MgNaRbO₂ (space group C2/c, #15), +1.5% (001) biaxial strain / MACE-MPA-0 (machine-learned potential) / average volume per atom 16.8 Å3/atom
WTiS₂Te₂ (space group P6̄m2, #187) / optB88-vdW / average volume per atom 22.4 Å3/atom
PbAl₂HgCl₄ (space group C2/m, #12) / r2SCAN / average volume per atom 26.3 Å3/atom
TiCoSi (space group P-62m), -1.2% uniaxial strain along [11-20] / r2SCAN / average volume per atom 12.6 Å3/atom